DFT results

Task: estimate the MEAM (force field) result for cubic Co-Ni-Al compound CoNi$_3$Al$_4$ in Im$\bar{3}$m.
Answer: formation energy referenced to the Pm$\bar{3}$m phases of NiAl and CoAl 45.25 meV atom⁻¹

Task: estimate the revTPSS result for cubic Co-Ni-Al compound Co$_3$NiAl$_4$ in Im$\bar{3}$m (remark: doubtful: it includes the strain energy of another functional's geometry).
Answer: formation energy referenced to the Pm$\bar{3}$m phases of NiAl and CoAl 14.26 meV atom⁻¹